* W3Mo (space group Fm-3m), dilute Cu solute: r²SCAN dissolution energy of copper 1.39 eV, solution energy of Cu at the solubility limit 1.39 eV, lattice volume change per dissolved copper atom -3.1 Å3, ΔH_sol(saturation) − ΔH_sol(elemental reference) 0.00 eV
* La4Pt2Bi (space group I-42d, tetragonal): r²SCAN modulus of elasticity in shear 15 GPa, elastic modulus 39 GPa